Simulation summary

1. HfB2 (P6/mmm), O trapped at a vacancy of B, O next to 1 B: PBEsol on rescaled r2SCAN geometries (remark: not checked against measurements) binding energy of interstitial oxygen to the vacancy excluding ZPE (positive for attraction) 3.04 eV, zero-point-corrected vacancy binding energy E_bind of interstitial O (ZPE from r2SCAN, positive when binding is favorable) 3.08 eV
2. NbB2 (P6/mmm), O trapped at a vacancy of B, O next to 1 B: r2SCAN+rVV10 on rescaled r2SCAN geometries (remark: not checked against measurements; the real crystal is probably full of vacancies, unlike this ideal one) binding energy of interstitial oxygen to the vacancy excluding ZPE (positive for attraction) 1.03 eV, zero-point-corrected vacancy binding energy E_bind of interstitial O (ZPE from r2SCAN, positive when binding is favorable) 1.08 eV